DFT results

Calculations on RhCu7 (space group Fm-3m) with DFT (PBEsol) yield a Poisson's ratio (Hill average) of 0.354, a longitudinal speed of sound in a polycrystal of 5.174 km/s, a transverse speed of sound in a polycrystal of 2.459 km/s and an elastic Debye temperature of 362.9 K.